trigonal BaO6Ta2 [P-31m, trigonal] / r2SCAN+rVV10 / density: 7.12 g/cm³ / energy above competing phases: 35 meV/atom / cohesive energy: 7.30 eV/atom; vs lab value: BaO6Ta2 (hexagonal, P6/mmm): density = 7.65 g/cm³ (experimental density)
hexagonal Pt3U / the free ion's multiplets / free f ion's effective moment at 300 K: 3.7 μB
monoclinic Bi8CoIn3Nb4O28 (10-1) [P2, monoclinic], ISPIN = 1 / DFT (r2SCAN) / surface energy: 0.91 J/m2
HfIrCu [Imma], (211) surface / DFT (r2SCAN) / work function: 4.14 eV
cubic Al3Co4Fe [Im-3m, cubic] / revTPSS / density: 6.92 g/cm³ / states at Fermi level: 0.41 per eV per atom
chalcopyrite AgInSe2 [I-42d, tetragonal] / the study of doping limits (r2SCAN, against HSE06's band edges) / p-type doping limit above the valence-band top: -0.06 eV / n-type doping limit below the conduction-band bottom: -0.29 eV / higher doping limit: -0.06 eV
rhombohedral B6Ca6HfO18Zn [R-3, rhombohedral], ISPIN = 1 / DFT (r2SCAN) / density: 3.92 g/cm³ / cohesive energy: 6.38 eV/atom
rhombohedral ordered Hf0.5Ti0.5C (10-14) [R-3m, rhombohedral] / r2SCAN+rVV10 / surface energy: 2.06 J/m2
monoclinic GdKO8W2 / DFT (r2SCAN) / shear modulus: 45 GPa / Young's modulus: 116 GPa
triclinic Hf2MoO6 [P-1, triclinic] / r2SCAN+rVV10 / formation energy: -3.18 eV/atom
orthorhombic Al3LaRh2 [Cmcm, orthorhombic] / DFT (r2SCAN) / density: 6.39 g/cm³ / energy above competing phases: 28 meV/atom / cohesive energy: 5.18 eV/atom / states at Fermi level: 0.45 per eV per atom
AgSb2F12 [P-1] / r2SCAN+rVV10 / shear modulus: 11 GPa / Young's modulus: 28 GPa